We ran DFT (r2SCAN) on rhombohedral Ir2RuB2 (R3m) (no spin) and found that its average volume per atom is 11.2 A^3/atom.
We ran r²SCAN+rVV10 on tetragonal Ni2TaSi2 (I4/mmm) and found that its average volume per atom is 12.6 A^3/atom.